FePtCu (Imm2), (100)-oriented surface, slab thickness = 4.0 Å
functional: AM05
density of states within about 0.2 eV of the Fermi level: 0.925 states/eV per atom
spin polarisation near the Fermi level: -65.40 %
largest spin moment on one atom: 3.146 μB

Au₄GaSnSb₂ (I4/mmm), (100)-oriented surface, slab thickness = 8.4 Å
functional: LDA
density of states within about 0.2 eV of the Fermi level: 0.462 states/eV per atom

AgCuAu₂Sn₂ (Cmme), (110)-oriented surface, slab thickness = 8.0 Å
functional: vdW-DF-C09
density of states within about 0.2 eV of the Fermi level: 0.403 states/eV per atom

Ti2InS (R3m), (11-20) surface, 6.7 Å film
functional: r²SCAN
density of states within about 0.2 eV of the Fermi level: 0.890 states/eV per atom

TiIrZn₂ (F4̄3m)
functional: optPBE-vdW
density of states within about 0.2 eV of the Fermi level: 0.779 states/eV per atom
mean Fermi velocity: 3.134 10⁵ m/s

Rh5Ni, (110) film, about 8 Å thick ({100} on the underlying cubic axes), with Pd for the outermost Ni
functional: PBEsol
density of states within about 0.2 eV of the Fermi level: 1.941 states/eV per atom

Cu₃Zn (Pm3̄m), (111)-oriented surface, slab thickness = 6.3 Å
functional: r²SCAN
remark: doubtful: the k-mesh, or the interpolation on it, may be too coarse
density of states within about 0.2 eV of the Fermi level: 0.368 states/eV per atom

Ba2LaAg6 (P6/mmm)
functional: HSE06
density of states within about 0.2 eV of the Fermi level: 0.517 states/eV per atom

BaIrAs2 (Cmcm), (001) surface, 9.0 Å film
functional: PBEsol
density of states within about 0.2 eV of the Fermi level: 0.590 states/eV per atom

Rh₃Pt₇, (100)-oriented slab, ~14 Å thick ({110} of the parent cubic lattice)
functional: PBEsol
density of states within about 0.2 eV of the Fermi level: 1.866 states/eV per atom

CrPd3Cu3 (P63/m), (0001) surface, 11.0 Å film
functional: PBEsol
remark: not the ground state
density of states within about 0.2 eV of the Fermi level: 0.835 states/eV per atom
spin polarisation near the Fermi level: 55.21 %
largest spin moment on one atom: 3.290 μB

ordered LaP₀.₈Sb₀.₂ (C2/m), (100)-oriented surface, slab thickness = 12.4 Å
functional: OFR2
density of states within about 0.2 eV of the Fermi level: 0.226 states/eV per atom